Calculated properties

HF/H<sub>3</sub>O⁺-mediated cleavage of the Mo–N bond in aqueous solution (oxidised molybdenum nitride surface modelled as a MoO<sub>2</sub>(OH)-NHMoO<sub>2</sub>OH cluster), via initial addition of the incoming ligand to the metal, 1 M etchant as a preformed complex, 3 added explicit waters
functional: LC-ωPBE-D3(BJ)/SMD//B3LYP-D4
remark: this method missed its lab check; the metal has fewer neighbors than in many solids, so may react far more easily than its film; the metal may hold too few waters; ωB97M-V's barriers on metals are below measured ones; forms with a further bridge, which can be much lower, were left out
Gibbs energy barrier at 25 °C (largest rise from the reactants or any minimum reached first): 38.3 kJ/mol
log10 of the Eyring rate per bond in s⁻¹ (25 °C, 1 mol/L of preassociated etchant): 6.1

attack of aqueous F⁻, accompanied by NH<sub>4</sub>⁺, on SiGe (modeled by the Si(OH)<sub>3</sub>-GeH<sub>3</sub> cluster) with rupture of the Si–Ge bond, 1 M pre-complexed etchant, +3 explicit H2O, associative route
functional: r²SCAN-D4/SMD//B3LYP-D4
remark: this method missed its lab check; ωB97M-V's barriers for Ge and SiGe are far above those from measured etch rates
Gibbs energy barrier at 25 °C (largest rise from the reactants or any minimum reached first): 33.8 kJ/mol
log10 of the Eyring rate per bond in s⁻¹ (25 °C, 1 mol/L of preassociated etchant): 6.9

aqueous oxidation of the Si-Si bond of Si(BH3⁻)(SiH3)(OH)-SiH3 (a cluster model of silicon with boron) by peracetic acid, one-step oxidation pathway at c<sub>etchant</sub> = 1 M, model with 3 additional explicit H₂O
functional: ωB97M-V/C-PCM//B3LYP-D4
remark: this method missed its lab check
Gibbs energy barrier at 25 °C (largest rise from the reactants or any minimum reached first): 94.6 kJ/mol
log10 of the Eyring rate per bond in s⁻¹ (25 °C, 1 mol/L of etchant): -3.8

Ge–O scission by HF<sub>2</sub>⁻(aq) in the Ge(OH)<sub>3</sub>-OSiH<sub>3</sub> cluster representing the oxide of SiGe, 6 extra explicit H2O, [etchant] = 1 M, associative pathway
functional: ωB97M-V/C-PCM//B3LYP-D4
remark: this method missed its lab check
Gibbs energy barrier at 25 °C (largest rise from the reactants or any minimum reached first): 32.6 kJ/mol
log10 of the Eyring rate per bond in s⁻¹ (25 °C, 1 mol/L of etchant): 7.1

silicon nitride Si-N scission by OH⁻ with N(CH<sub>3</sub>)<sub>4</sub>⁺ (aqueous, cluster model Si(NH<sub>2</sub>)F<sub>2</sub>-N(SiH<sub>3</sub>)<sub>2</sub>), 1 M pre-complexed etchant, +3 explicit H2O, associative route
functional: PBE0-D3(BJ)/SMD//B3LYP-D4
remark: this method missed its lab check; ωB97M-V's Si-N barriers are far below those from measured etch rates
Gibbs energy barrier at 25 °C (largest rise from the reactants or any minimum reached first): 66.4 kJ/mol
log10 of the Eyring rate per bond in s⁻¹ (25 °C, 1 mol/L of preassociated etchant): 1.2

the aqueous cleavage of the Ge-Si bond of GeH(SiH3)(OH)-SiH3 (a cluster model of SiGe) by NH2O⁻, 3 further explicit waters, etchant at 1 mol/L, an alternative to the lowest path found, associative path
functional: r²SCAN-D4/SMD//B3LYP-D4
remark: this method missed its lab check; rough, as a constrained structure stands in for a saddle; ωB97M-V's barriers for Ge and SiGe are far above those from measured etch rates
Gibbs energy barrier at 25 °C (largest rise from the reactants or any minimum reached first): 92.5 kJ/mol

HO<sub>2</sub>⁻-mediated cleavage of the Si-N bond of the silicon nitride cluster model Si(NHSiH<sub>3</sub>)F<sub>2</sub>-NHSiH<sub>3</sub> in water, the O-O bond of HO<sub>2</sub>⁻ staying intact, 3 extra explicit H2O, [etchant] = 1 M, associative pathway
functional: ωB97M-V/SMD//B3LYP-D4
remark: this method missed its lab check; ωB97M-V's Si-N barriers are far below those from measured etch rates
Gibbs energy barrier at 25 °C (largest rise from the reactants or any minimum reached first): 46.4 kJ/mol
log10 of the Eyring rate per bond in s⁻¹ (25 °C, 1 mol/L of etchant): 4.7

wet-etch step in which H3PO4 in water breaks the Al-As bond of the AlAs cluster model AlCl2(H2O)-AsH2, 3 further explicit waters, etchant at 1 mol/L, a second alternative to the lowest path found, a path on which the metal first binds the new group
functional: ωB97M-V/C-PCM//B3LYP-D4
remark: this method missed its lab check; the metal has fewer neighbors than in many solids, so may react far more easily than its film; the metal may hold too few waters; ωB97M-V's barriers on metals are below measured ones
Gibbs energy barrier at 25 °C (largest rise from the reactants or any minimum reached first): 24.2 kJ/mol